First-principles data

ωB97X-D3(BJ) gives the reactant complex of the gas-phase reaction Hf(CH3O)(MeCp)2(CH3) + HOSiH2OSiH2OH → Hf(OSiH2OSiH2OH)(CH3O)(MeCp)2 + CH4 (singlet; path: direct proton transfer from the second OH; second reactant: a molecular model of a pair of neighbouring silanols; surface modeled: silica) a separation of the hafnium and oxygen atoms between which the reaction forms a bond of 4.04 angstrom, a MBO of the Hf–O bond that forms in the reaction of 0.03, a separation of the hydrogen and carbon atoms between which the reaction forms a bond of 3.02 angstrom, a MBO of the H–C bond that forms in the reaction of 0.00, a separation of the hydrogen and oxygen atoms between which the reaction forms a bond of 3.25 angstrom and a MBO of the H–O bond that forms in the reaction of 0.00.
HSE06 on r2SCAN geometries predicts that a Ga atom (bonded to 4 O; 1.99 Å from the defect) at an O vacancy (charge +2; the missing O was bonded to 2 Ga and 1 Zn; nearest metals Ga at 1.6 Å, Ga at 2.0 Å, Zn at 2.4 Å, Ga at 3.3 Å and Zn at 3.3 Å) in amorphous In-Ga-Zn oxide (In:Ga:Zn = 1:3:6) (remark: such values missed their lab check; a learned potential made the glass; includes a lasting rearrangement of the glass) has a ⁷¹Ga NMR quadrupolar coupling parameter C_Q of 19.6 MHz.
r2SCAN+rVV10//rev-vdW-DF2 gives the reaction MoF6* → MoF5* + F* on Si-terminated Mo3Si(110) precovered with 5.2 I per nm² (1.35 nm² cell) (remark: the same calculation in rev-vdW-DF2 missed its lab check on clean surfaces' barriers; any barrier to entering the layer is left out) an E<sub>TS</sub> − E(gas-phase reactant) of -1.76 eV.
rev-vdW-DF2 with HSE06 band edges gives the point defect Cl<sub>Sb</sub> in ordered Ga<sub>0.5</sub>Al<sub>0.5</sub>Sb [P-4m2] (an ordered alloy, with the pure elements as reservoirs) (remark: not checked against measurements) a defect formation energy with E<sub>F</sub> halfway between the VBM and CBM of 0.06 eV and an equilibrium charge state for a mid-gap Fermi level of 0.00 e.
DD-r2SCAN predicts that Sn<sub>Hf</sub>-C<sub>O</sub> in monoclinic HfO<sub>2</sub> [P2<sub>1</sub>/c] (on the O site with 3 Hf neighbours at a mean 2.08 Å, net spin 0 μB at charge +2 and 1 μB at charge +1, in a metastable form at charge +2) (remark: a lower electronic state was found; one charge is never the lowest (negative U)) has a transition level ε(2+/+) measured from the VBM of 2.62 eV and a transition level ε(2+/+) measured down from the CBM of 3.96 eV.
r2SCAN+rVV10 gives the band of the Si-O stretch of O bonded to In and Si (one mode per cell) at the reacting site before the step In-O-H* + HfCl4 → In-O-HfCl3* + HCl (earlier: InMe3 binds at O-H and loses Me as CH4, then H2O replaces the grafted group's Me with OH, releasing CH4 (twice)) on hydroxylated α-cristobalite SiO<sub>2</sub>(101) (single silanols, 4.9 OH/nm²) (1.6 nm² cell) (remark: such values missed their lab check in r2SCAN+rVV10) a harmonic frequency of 1046 1/cm and a harmonic wavenumber with deuterium substituted for hydrogen of 1047 1/cm.
HSE06 ΔSCF gives a Ga atom (bonded to 3 N at 1.93 to 1.94 Å; 2.0 Å from the defect's centre; 1.0 Å into the GaN from the interface at the Ga face (0001) of GaN) at an N vacancy (charge +1; 1.6 Å into the GaN from the interface at the Ga face (0001) of GaN) in a stack of pseudomorphic Al<sub>0.25</sub>Ga<sub>0.75</sub>N/GaN(0001) (remark: atoms' shifts narrowly missed their lab check; one small model of the interface; the alloy is an ordered stand-in) a Ga 2p core-level shift relative to the same atom in the defect-free structure of 0.61 eV.
rev-vdW-DF2 predicts that a ZrSSe (Se-Zr-S from the bottom) on ZrSe<sub>2</sub> bilayer in AbC CbA stacking (sites lettered from the bottom, anions in capitals, strained to a common lattice) (remark: not checked against measurements; sensitive to the choice of valence shells) has a total energy minus that of the AbC AcB-stacked structure of 71.68 meV per unit cell and an interlayer distance between facing atomic planes of 3.584 angstrom.
DFT-r2SCAN gives substitutional Nb on the Zr site in amorphous Cu<sub>50</sub>Zr<sub>50</sub> (mean over sites) (remark: a learned potential made the glass) a Nb Bader charge of 0.12 e, a volume of the Bader basin of Nb of 20.0 Å³, a m_Nb of 0.5 μ_B and a nearest-neighbor distance of Nb of 2.74 angstrom.
harmonic transition-state theory on optB88-vdW//rev-vdW-DF2 predicts that the reaction H2O2* → 2 OH* on Rh(111) precovered with 1.9 (MeCp) per nm² (1.57 nm² cell) (remark: the same calculation in rev-vdW-DF2 missed its lab check on clean surfaces' barriers) has a 200 °C forward rate constant, log10(k/s⁻¹) of 13.0, a 300 °C forward rate constant, log10(k/s⁻¹) of 13.0, a 400 °C forward rate constant, log10(k/s⁻¹) of 13.1 and a log10 of the reverse rate constant in s⁻¹ at 300 °C, per site at unit coverages of -10.8.
DFT-r2SCAN gives interstitial In in amorphous La<sub>2</sub>Si<sub>2</sub>O<sub>7</sub> (mean over cells' lowest sites) (remark: not checked against measurements; a learned potential made the glass) a transition level ε(3+/+) measured from the VBM of 2.13 eV and a transition level ε(+/0) measured from the VBM of 4.00 eV.
DFT-HSE06 gives the point defect Ga<sub>Ti</sub> in rutile (TiO<sub>2</sub>) (net spin 1 μB at charge 0 and 0 μB at charge -1) (remark: depends on the cell's size; from an extrapolated curve; such barriers missed their lab check, and real ones can be far lower) a non-radiative electron-capture barrier by Marcus theory, starting from charge state 0 of 0.60 eV.
r2SCAN ΔSCF gives Zr<sub>Al</sub>-Ga<sub>Al</sub> in 2H-AlN (charge +1, atom: Zr with 5 N at 2.04 to 2.90 Å, part of the defect) (remark: such values missed their lab check, which had only other elements) a Zr 3d binding energy minus that of zirconium substituting for aluminum in charge state +1 of -0.05 eV, an initial-state contribution to the Zr 3d core-level shift relative to substitutional Zr on the Al site in charge state +1 of -0.04 eV and a final-state component of the Zr 3d CLS (vs. Zr_Al with q = +1) of -0.01 eV.
r2SCAN+rVV10 gives the ligand transfer F* + SOCl2 → Cl* + SOFCl, which hands Cl to a top Si atom (originally bonded to 3 N and 1 F) on β-Si3N4(0001) with 6.0 F and 6.0 NH per nm² (1.50 nm² cell) a bond length of the newly formed Cl–Si bond in the product state of 2.07 angstrom.
HISS predicts that Si<sub>i</sub>-As<sub>Si</sub> in diamond cubic Si [Fd-3m] (net spin 0 μB at charge +3 and 1 μB at charge +2) (remark: one charge is never the lowest (negative U); the pair isn't bound at some charges; the carrier changes its orbital on the way; other motions may carry the capture; such barriers missed their lab check, and real ones can be far lower) has a non-radiative electron-capture barrier by Marcus theory, starting from charge state +3 of 0.37 eV.
r2SCAN with semicore states predicts that an O atom (bonded to 2 Ga and 1 Zn at 1.82 to 1.94 Å) (the lower in coupling of 2 such) in Ga-Zn-O in the amorphous phase (Ga:Zn at. ratio 1:1) (defect-free, quenched sample 7) (remark: such values missed their lab check; a learned potential made the glass) has a ¹⁷O quadrupole coupling constant (C_Q) of 4.09 MHz.
optB88-vdW//rev-vdW-DF2 predicts that CH<sub>3</sub> on Si-terminated CoSi<sub>2</sub>(111) pre-covered with 3.4 EtCp nm⁻² (1.49 nm² cell) (remark: the same calculation in rev-vdW-DF2 missed its lab check on clean surfaces; the layer has a lower arrangement that the search missed; the clean surface's cell may differ in width) has a change in adsorption energy relative to the clean surface (positive = weaker binding) of -0.03 eV.
one-shot HSE06 on r2SCAN+rVV10 orbitals and geometries gives a freestanding Al<sub>2</sub>O<sub>3</sub> thin film with (010) surfaces and 10 cation layers derived from the bulk θ structure (C2/m) (indexed on a 11.8 × 2.9 × 5.6 Å cell, bare) (remark: this method missed its lab check; the k-mesh can miss a band edge) an average bulk-referenced IP of the two surfaces of 9.34 eV.
DFT-r2SCAN gives ordered S-for-Ge substitution (1 per 16 Ge sites) in Ge [Fd-3m] (neutral Ge15S cell of symmetry R3m, in tension along [111], other stresses relaxed) a length of the most stretched Ge–S bond at 0% tensile strain of 2.532 angstrom, a length of the most stretched Ge–S bond at 1% tensile strain of 2.566 angstrom, a length of the most stretched Ge–S bond at 2.5% tensile strain of 2.665 angstrom, a length of the most stretched Ge–S bond at 5% tensile strain of 2.830 angstrom, a length of the most stretched Ge–S bond at 7.5% tensile strain of 2.961 angstrom and a length of the most stretched Ge–S bond at 10% tensile strain of 3.084 angstrom.
DD-RSH-CAM gives Ce on Li's site in ferroelectric LiTaO3 [R3c] (remark: less sure for a partly filled d or f shell; not checked against measurements) a transition level ε(3+/2+) measured from the VBM of 3.74 eV, a transition level ε(3+/2+) measured down from the CBM of 2.80 eV, a transition level ε(2+/+) measured from the VBM of 5.85 eV and a transition level ε(2+/+) measured down from the CBM of 0.69 eV.
r2SCAN ΔSCF on HSE06 geometries gives a Zr atom (bonded to 6 O at 2.04 to 2.30 Å and 1 Si at 2.76 Å; 2.1 Å from the defect's centre; 1.3 Å into the orthorhombic Hf0.5Zr0.5O2 from the interface) at an O vacancy (charge -2; 0.4 Å into the orthorhombic Hf0.5Zr0.5O2 from the interface) in a stack of orthorhombic-phase (100) Hf<sub>0.5</sub>Zr<sub>0.5</sub>O<sub>2</sub> on top of a-SiO<sub>2</sub> (remark: atoms' shifts narrowly missed their lab check; one small model of the interface; the alloy is an ordered stand-in) a chemical shift of the Zr 3d line relative to its mean in defect-free orthorhombic Hf<sub>0.5</sub>Zr<sub>0.5</sub>O<sub>2</sub> of -1.62 eV.
HSE06 on r2SCAN geometries predicts that an O atom (bonded to 1 In and 3 Zn; 2.93 Å from the defect) at an O vacancy holding one H (charge +1; as H on metal; the missing O was bonded to 2 In and 2 Zn; nearest metals Zn at 2.0 Å, In at 2.2 Å, Zn at 2.3 Å, In at 2.4 Å and In at 2.8 Å) in In-Zn-O in the amorphous phase (In:Zn at. ratio 1:5) (remark: such values missed their lab check; a learned potential made the glass) has a ¹⁷O quadrupole coupling constant (C_Q) of -1.97 MHz.
r2SCAN+rVV10 gives the band of the O-H stretch of hydrogen-bonded OH bonded to two Zr (the higher in wavenumber of 2 such; one mode per cell) at the reacting site after the step O-H* + MoO2Cl2 → O-MoO2Cl* + HCl on hydroxylated m-ZrO<sub>2</sub>(001) with 7.5 bridging OH/nm² (1.1 nm² cell) (remark: not checked against measurements; the product may have lower forms) an infrared intensity I<sub>⊥</sub> (per cell, field perpendicular to the surface plane) of 2.2 km/mol.
RPBE//r2SCAN+rVV10 predicts that the ligand transfer F* + HCOOH → HCOO* + HF, which hands HCOO to a top Al atom (originally bonded to 4 F and 2 O) on amorphous form of AlOF (1.39 nm² cell) (remark: not checked against measurements; one site of one small amorphous model; the starting site has a lower form) has a ΔE<sub>rxn</sub> (separated reactants → separated products, lowest-energy surface configuration found) of 0.27 eV.